Calculated properties

compound	system	theory	remark	result
a free-standing (001) film of 6 cation layers cut from polar orthorhombic (Pca21) HfO2	polar axis c, with 2 NH3 taken up on each face per 26 Å² cell, faces named by its polarization as cut	r²SCAN+rVV10	not checked against measurements; the film left that phase as it relaxed, and what it became depends on the search; sensitive to the arrangement of H; the k-mesh can miss a band edge	IP of the P+ surface 4.34 eV; ionisation potential at the negatively polarised face 4.33 eV
a free-standing (011) film of 8 cation layers cut from polar orthorhombic (Pca21) ZrO2	polar axis c, with 4 H2O taken up on each face and 1 × (H⁺ taken off on the positive face and H⁺ added on the negative face) per 38 Å² cell	r²SCAN+rVV10	not checked against measurements; some molecules are loosely bound and turn easily; sensitive to the arrangement of H; the k-mesh can miss a band edge	IP of the P+ surface 7.02 eV; ionisation potential at the negatively polarised face 6.09 eV; electron affinity E_vac − EC on the side with positive bound polarization charge 2.61 eV; EA (negative polar face) 1.67 eV; calculated bandgap (counting any surface states) 4.4 eV
unsupported (10-10) nanosheet of 6 cation layers taken from the wurtzite polymorph of GaN (P6_3mc)	2×1 lateral supercell (A = 33 Å²), top and bottom surfaces each carrying 1 H2O	one-shot HSE06 on r²SCAN+rVV10 orbitals and geometries	not checked against measurements; sensitive to the arrangement of H; the k-mesh can miss a band edge	mean ionization potential (IP) of the top and bottom surfaces 5.10 eV; χ (mean of both faces) 2.16 eV; calculated bandgap (counting any surface states) 2.9 eV
freestanding (01-12)-oriented α-Al2O3 (corundum structure, R-3c) film 8 cation layers thick	indices for (a, b, c) = (4.8, 4.8, 13.0) Å, 3 H2O(ads) per 24 Å² on each side	one-shot HSE06 on r²SCAN+rVV10 orbitals and geometries	not checked against measurements; some molecules are loosely bound and turn easily; sensitive to the arrangement of H; the k-mesh can miss a band edge	mean ionization potential (IP) of the top and bottom surfaces 6.93 eV; χ (mean of both faces) 0.82 eV; calculated bandgap (counting any surface states) 6.1 eV